DFT results

formula; space group; case; method; remark; result
Rb2Ba3Ta2W2O15; P-3m1; -; DFT-r2SCAN; -; formation energy -2.92 eV per atom
Fe3Cr3W8N16; P-3m1; -; DFT-HSE06; -; calculated bandgap energy 0.00 eV
Nb4MoGaAl2; I4/mcm; -; isotropic Eliashberg theory in r2SCAN; -; isotropic Eliashberg T_c 0.7 K
Hf2V2O9; Cmce; temperature: 300; r2SCAN+U; -; "Γ_4ph/Γ_total of heat-carrying phonons at room temperature (r2SCAN+U, BTE) 13.9 %; r2SCAN+U BTE phonon MFP at 50% thermal conductivity accumulation at room temperature 14.6 nm"
MgZrTe2I2; P-3m1; gap: HSE06, wavelength: 193, period: 100, width: 30, height: 150; r2SCAN+D4 with the gap of HSE06, with independent particles; -; "n_film(193 nm) 2.38; extinction coefficient k of the film at 193 nm 1.36"
Mg4Al11Ge4BN20; P1; -; DFT-r2SCAN; without LO-TO splitting; top zone-centre optical mode 906 cm^-1
DySi3O; P-3m1; temperature: 300; r2SCAN+rVV10; -; κ_L along c at room temperature (r2SCAN-BTE) 4.94 W/(m K)
WC-type ZrS; -; -; r2SCAN+rVV10; -; net magnetization 0.00 Bohr magnetons per atom
CoGeNb2O8; Cmmm; -; a learned potential, harmonic, on a structure that the potential relaxed and DFT didn't; -; "MLIP-predicted lowest ω_opt(Γ) (< 0 if imaginary) -74 cm^-1; maximum phonon frequency at Γ from a machine-learned interatomic potential (no NAC) 853 cm^-1; phonon ω_min over cell-doubling q (ML potential, < 0 if imaginary) -68 cm^-1; MLIP minimum phonon frequency ω_min (negative if imaginary, otherwise 0) -74 cm^-1; maximum phonon frequency (machine-learning potential) 873 cm^-1"
CsAgF2; P4/mmm; -; TASK; -; calculated TASK lowest direct band gap minus fundamental band gap 1.79 eV
BC2N; R3m; -; DFT-r2SCAN; -; "theoretical density 3.48 g/cm³; decomposition energy ΔE_d (compound minus competing phases) 281 meV per atom; crystal binding energy relative to isolated atoms 6.96 eV per atom"
MgSi2P2Cl2; R-3m; -; r2SCAN+rVV10; -; volume per atom 21.4 Å^3/atom